Calculated properties

Formula; System; Theory; Remark; Result
the aqueous cleavage of the Si-C bond of SiF3-C(SiH3)3 (a cluster model of SiC or SiCO) by HF2⁻; 3 further explicit waters, etchant at 1 mol/L, associative path; ωB97M-V/SMD//B3LYP-D4; "this method missed its lab check; no saddle was found, so a constrained structure stands in for it"; "ΔG_TS1 relative to the sum of the isolated reactants (Si–F bond making, T = 25 °C) 34.4 kJ/mol; Gibbs energy of the third transition state relative to the separated reactants (Si-C breaks, 25 °C) 77.8 kJ/mol"
aqueous-phase scission of the titanium–oxygen bond in Ti(OH)3-OTi(OH)3 (a molecular model for TiO2) by HF; 1 further explicit water, etchant at 1 mol/L, a path on which the metal first binds the new group; LC-ωPBE-D3(BJ)/SMD//B3LYP-D4; "this method missed its lab check; in ωB97M-V/SMD it lies below a neighboring minimum, so is no barrier from that side; includes the metal's uptake of water; the metal may hold too few waters; forms with a further bridge, which can be much lower, were left out"; Gibbs free energy difference ΔG at 25 °C of transition state 1 (Ti-F formation accompanied by H transfer) with respect to the sum of the isolated reactants 17.0 kJ/mol
the aqueous oxidation of the Si-P bond of Si(OH)3-PH2 (a cluster model of phosphorus-doped silicon) by H2O2; 3 further explicit waters, etchant at 1 mol/L, multistep oxidation; DLPNO-CCSD(T)/CBS//B3LYP-D4 plus ωB97M-V/SMD solvation; "this method missed its lab check; in ωB97M-V/SMD it lies below a neighboring minimum, so is no barrier from that side"; Gibbs free energy difference ΔG at 25 °C of transition state 1 (Si-O formation accompanied by H transfer) with respect to the sum of the isolated reactants 79.9 kJ/mol
the aqueous cleavage of the Si-O bond of Si(OH)3-OSn(OH)3 (a cluster model of a silicate of Sn) by water; 3 further explicit waters, in pure water, associative path; r2SCAN-D4/SMD//B3LYP-D4; "this method missed its lab check; in ωB97M-V/SMD it lies below a neighboring minimum, so is no barrier from that side; includes the metal's uptake of water; the metal may hold too few waters; forms with a further bridge, which can be much lower, were left out"; ΔG_TS1 relative to the sum of the isolated reactants (Si–O bond making, T = 25 °C) 10.3 kJ/mol
oxidation of the Si-C bond in the SiC-or-SiCO model cluster SiF3-CH2SiH3 by H2O2 in the presence of F⁻ in water; 3 further explicit waters, etchant at 1 mol/L, its parts already together, multistep oxidation; r2SCAN-D4/SMD//B3LYP-D4; "this method missed its lab check; no saddle was found, so a constrained structure stands in for it; in ωB97M-V/SMD it lies below a neighboring minimum, so is no barrier from that side"; ΔG_TS1 relative to the sum of the isolated reactants (Si–F bond making, T = 25 °C) 20.6 kJ/mol
the aqueous cleavage of the Si-N bond of Si(SiH3)2(NH2)-NHSiH3 (a cluster model of silicon-rich nitride) by H3PO4; 3 further explicit waters, etchant at 1 mol/L, associative path; PBE0-D3(BJ)/SMD//B3LYP-D4; "this method missed its lab check; no saddle was found, so a constrained structure stands in for it"; "ΔG_TS1 relative to the sum of the isolated reactants (Si–O bond making, T = 25 °C) 16.3 kJ/mol; TS3 free energy vs. free reactants (Si-N bond rupture, 25 °C) -13.0 kJ/mol"
the aqueous cleavage of the Ge-Si bond of GeH3-SiH3 (a cluster model of SiGe) by F⁻ with NH4⁺; 3 further explicit waters, etchant at 1 mol/L, its parts already together, direct path with no adduct; DLPNO-CCSD(T)/CBS//B3LYP-D4 plus ωB97M-V/SMD solvation; "this method missed its lab check; no saddle was found, so a constrained structure stands in for it"; "G(TS1) − G(separated reactants) for Ge-F formation and Ge-Si cleavage at 25 °C 173.8 kJ/mol; ΔG of TS2 vs. separated reactants (Ge–O formation, 25 °C) 177.0 kJ/mol"
Ge(SiH3)2(OH)-SiH3 + H2O2 reaction in water (Ge–Si bond oxidation, cluster model of SiGe); 3 further explicit waters, etchant at 1 mol/L, multistep oxidation; ωB97M-V/SMD//B3LYP-D4; "this method missed its lab check; in ωB97M-V/SMD it lies below a neighboring minimum, so is no barrier from that side"; "G_rel of the 1st TS (Si–O formation with 2-fold H transfer, 25 °C, separated reactants as reference) 79.6 kJ/mol; free energy of the hydrogen-transfer transition state TS2 with respect to the isolated reactants at 25 °C 76.3 kJ/mol"
Sn-O scission by HCl(aq) in Sn(CH3)2(OH)-OSn(OH)2CH3 (Sn-oxo resist cluster model); 3 further explicit waters, etchant at 1 mol/L, its parts already together, a path on which the metal first binds the new group; PBE0-D3(BJ)/SMD//B3LYP-D4; "this method missed its lab check; the vibrations don't confirm a saddle; includes the metal's uptake of water; the metal may hold too few waters; forms with a further bridge, which can be much lower, were left out"; ΔG_TS1 relative to the sum of the isolated reactants (Sn–Cl bond making, T = 25 °C) -22.1 kJ/mol
the aqueous oxidation of the Ge-Si bond of Ge(SiH3)F2-SiH3 (a cluster model of SiGe) by HO2⁻; 3 further explicit waters, etchant at 1 mol/L, multistep oxidation; ωB97M-V/C-PCM//B3LYP-D4; "this method missed its lab check; no saddle was found, so a constrained structure stands in for it"; "ΔG_TS1 relative to the sum of the isolated reactants (Ge–O bond making, T = 25 °C) 7.2 kJ/mol; TS3 free energy vs. free reactants (Ge-Si bond rupture, 25 °C) -13.1 kJ/mol"
cleavage of the Sn-O bond of a Sn(CH3)(OH)2-OSn(OH)2CH3 model cluster (tin-oxo resist) by the anion H2PO4⁻ in water; 3 further explicit waters, etchant at 1 mol/L, a path on which the metal first binds the new group; ωB97M-V/SMD//B3LYP-D4; "this method missed its lab check; includes the metal's uptake of water; the metal may hold too few waters; forms with a further bridge, which can be much lower, were left out"; "ΔG_TS1 relative to the sum of the isolated reactants (Sn–O bond making, T = 25 °C) -8.1 kJ/mol; free energy of intermediate 2, with the bond unbroken and a new non-aqua ligand on the metal centre, relative to the isolated reactants at 25 °C -43.6 kJ/mol; ΔG of the product complex vs. separated reactants (25 °C) -22.8 kJ/mol"
the aqueous oxidation of the Ge-Si bond of GeH2(SiH3)-SiH3 (a cluster model of SiGe) by H2O2; 4 further explicit waters, etchant at 1 mol/L, multistep oxidation; ωB97M-V/SMD//B3LYP-D4; "this method missed its lab check; no saddle was found, so a constrained structure stands in for it"; ΔG_TS1 relative to the sum of the isolated reactants (Si–O bond making, T = 25 °C) 104.7 kJ/mol
Si-O bond breaking by OH⁻(aq) in SiO2 modeled as a SiF3-OSiH3 cluster; 2 further explicit waters, etchant at 1 mol/L, associative path; LC-ωPBE-D3(BJ)/SMD//B3LYP-D4; "this method missed its lab check; no saddle was found, so a constrained structure stands in for it"; Gibbs free energy difference ΔG at 25 °C of transition state 1 (Si-O formation accompanied by H transfer) with respect to the sum of the isolated reactants 34.0 kJ/mol
Si(SiH3)F2-SiH3 + HO2⁻ reaction in water (Si–Si bond oxidation, silicon cluster model); 4 further explicit waters, etchant at 1 mol/L, multistep oxidation; ωB97M-V/SMD//B3LYP-D4; "this method missed its lab check; no saddle was found, so a constrained structure stands in for it; in ωB97M-V/SMD it lies below a neighboring minimum, so is no barrier from that side"; ΔG_TS1 relative to the sum of the isolated reactants (Si–O bond making, T = 25 °C) 16.5 kJ/mol
Ge-Ge bond cleavage in Ge(OH)F2-GeH3 (a cluster model of germanium) by HF2⁻ in aqueous solution; 3 further explicit waters, etchant at 1 mol/L, associative path; PBE0-D3(BJ)/SMD//B3LYP-D4; "this method missed its lab check; no saddle was found, so a constrained structure stands in for it"; ΔG_TS1 relative to the sum of the isolated reactants (Ge–F bond making, T = 25 °C) 27.4 kJ/mol
aqueous oxidation of the Si-P bond of SiH2(OH)-PH2 (a cluster model of phosphorus-doped silicon) by peracetic acid with HF; 3 further explicit waters, etchant at 1 mol/L, its parts already together, multistep oxidation; PBE0-D3(BJ)/SMD//B3LYP-D4; "this method missed its lab check; in ωB97M-V/SMD it lies below a neighboring minimum, so is no barrier from that side"; Gibbs free energy difference ΔG at 25 °C of transition state 1 (Si-O formation accompanied by H transfer) with respect to the sum of the isolated reactants 51.0 kJ/mol